diamond cubic Si, Cl<sub>Si</sub>, charge 0, spin 1/2, about C1 symmetry, nucleus: Cl with 1 Si at 2.15 Å, part of the defect, 3.02 Å from the atom with the most spin | DFT-HSE06 (remark: may be spin-contaminated; the isotropic part lacks core polarization; in a test radical the isotropic part was over 25% off the all-electron value) | ³⁵Cl principal hyperfine coupling constant of smallest magnitude 8.79 MHz | ³⁵Cl principal hyperfine coupling constant of intermediate magnitude 16.1 MHz | ³⁵Cl principal hyperfine coupling constant of largest magnitude 30.9 MHz
m-ZrO<sub>2</sub>, (Cl<sub>O</sub> + F<sub>O</sub>) complex, charge +1, spin 1/2, on the O site with 3 Zr at a mean 2.09 Å and the O site with 3 Zr at a mean 2.09 Å, about C1 symmetry, nucleus: Cl with 3 Zr at 2.45 to 2.64 Å, 1 F at 2.61 Å and 3 O at 2.69 to 2.79 Å, part of the defect, 2.45 Å from the atom with the most spin | DFT-HSE06 (remark: the isotropic part lacks core polarization; in a test radical the isotropic part was over 25% off the all-electron value) | ³⁵Cl principal hyperfine coupling constant of smallest magnitude -0.81 MHz | ³⁵Cl principal hyperfine coupling constant of intermediate magnitude -3.10 MHz | ³⁵Cl principal hyperfine coupling constant of largest magnitude -4.54 MHz